Computed values

Task: estimate the DFT-r2SCAN result for GeV4Se8 [Imm2].
Answer: occupied Se 4p band centre relative to EF -3.29 eV

Task: estimate the r2SCAN+U result for tetragonal IrMnO4 [I4_1md].
Answer: bare conduction-electron plasma energy Ep 1.74 eV, lowest unscreened intraband plasma energy over electric-field directions 1.44 eV, lowest plasmon energy 9.91 eV, solar absorptance of an opaque sample 65 %, VLT (10 nm film) 54 % and spectral extent of optical hyperbolicity 0.00 eV

Q: What does r2SCAN+rVV10 give for trigonal Y2Se [P-3m1]?
A: The bulk elastic modulus is 62 GPa.

Q: What does DFT-r2SCAN give for tetragonal AlZnCa6 [I4/mmm]?
A: The spectral extent of optical hyperbolicity is 0.00 eV and the average interband dielectric loss factor ε″ over the 800–2500 nm band is 29.

Task: estimate the DFT-r2SCAN result for monoclinic Sc6C3S2 [C2/m].
Answer: elastic tensor component C46 9.0 GPa

Task: estimate the r2SCAN+rVV10 result for orthorhombic SrI2 [Pbca].
Answer: average atomic basin volume of strontium from Bader analysis 20.7 Å^3 and average atomic basin volume of iodine from Bader analysis 51.4 Å^3

Task: estimate the DFT-r2SCAN result for HfZr2Ni2Pd2As4 [Pm].
Answer: volume per atom 17.2 A^3/atom

Task: estimate the DFT-r2SCAN result for NbV4Ir5 [P4/mmm].
Answer: volume per atom 14.2 A^3/atom

Q: What does DFT-HSE06 give for Cs2YCu3F12 [C2/m]?
A: The calculated band gap in one spin channel is 4.87 eV.

Task: estimate the DFT-r2SCAN result for orthorhombic RhVTi [Cmmm].
Answer: shear modulus G 79.5 GPa, Young's modulus E 206 GPa, lateral contraction ratio ν 0.30, calculated density 7.76 g/cm3, bulk modulus −V(∂P/∂V) 169 GPa and elastic anisotropy (universal index) 0.25

Task: estimate the r2SCAN+rVV10 result for monoclinic C12H16ClN [P2_1].
Answer: average atomic basin volume of carbon from Bader analysis 11.2 Å^3, average atomic basin volume of hydrogen from Bader analysis 6.0 Å^3, average atomic basin volume of nitrogen from Bader analysis 10.6 Å^3 and average atomic basin volume of chlorine from Bader analysis 34.9 Å^3

Task: estimate the DFT-r2SCAN result for trigonal VTiCAs [P-3m1].
Answer: number of electrons in occupied 3d states per Ti atom 2.9, occupied Ti 3d band centre relative to EF -2.87 eV, number of electrons in occupied 3d states per V atom 3.9, occupied V 3d band centre relative to EF -2.84 eV, number of electrons in occupied 2p states per C atom 3.4 and occupied C 2p band centre relative to EF -4.01 eV